Simulation summary

MoSSe [P3̄m1], two-dimensional (2D) nanosheet, 1L nanosheet by PBE (remark: doubtful) -> ionization energy 6.02 eV
SnSiO₄ [P4̄2₁m], (100) face, slab thickness = 6.8 Å by PBE+D3 -> calculated band gap 1.91 eV
PtPdSi [I4̄m2], neutral V(Si) defect, 24-site supercell, all Δμ = 0 relative to the elemental phases by PET-OMat-S (machine-learned potential) (remark: doubtful) -> formation energy 1.73 eV
corundum-type Ga₂O₃ by AM05 (remark: doubtful: it includes the strain energy of another functional's geometry) -> formation energy -1.84 eV per atom; vs expt.: Ga2O3 (C2/m): formation enthalpy = -1083.5 kJ/mol (298 K)
bct Sn [I4/mmm], (110) surface, 15.1 Å film by PBE (remark: doubtful) -> surface energy 0.36 J/m²; vs expt.: Sn (I41/amd): mean surface energy = 0.685 J/m² (at the melting point)
tetragonal LaC₂, (110) face, slab thickness = 11.2 Å by PBE -> work function 2.42 eV
HfReS₂Se₂ [P6̄m2], biaxially strained by +2.4% in the ordered crystal's own (0001) plane by PBE -> density of states within about 0.4 eV of the Fermi level 0.370 states/eV per atom
Hg3SeTe2 [I-4m2] by r2SCAN -> lattice constant a 4.576 Å, lattice constant c 19.23 Å, density 7.718 g/cm³, mean distance to the nearest neighbour 2.775 Å, shortest distance between two atoms 2.719 Å
ZrN [P6₃/mmc], (101̄0) face, slab thickness = 11.0 Å by rev-vdW-DF2 (remark: doubtful: it includes the strain energy of another functional's geometry) -> surface energy 1.86 J/m²
WCr₂P₃ [P6̄m2] by r2SCAN -> density of states within about 0.4 eV of the Fermi level 0.491 states/eV per atom
Na₆AsPSe₈ [P4̄] by PBEsol -> formation energy -0.71 eV per atom
LiPd₂Sn [Fm3̄m], (110) face, slab thickness = 6.7 Å by RPBE -> calculated band gap 0.00 eV
CdHgZnS₃ [P3m1], (112̄0) face, slab thickness = 6.0 Å by HSE06@PBE -> calculated smallest direct gap 2.554 eV
MnAlGe, (100) surface slab, thickness of about 8 Å, with substitution of the outermost Mn by Fe by r2SCAN -> magnetic moment 0.79 μB per atom
MgAlB4 [Immm], neutral B vacancy, 24-atom cell by revTPSS -> density of states within about 0.4 eV of the Fermi level 0.154 states/eV per atom
Sc₄AlN₅ [C2/m] by PBE -> calculated band gap 0.24 eV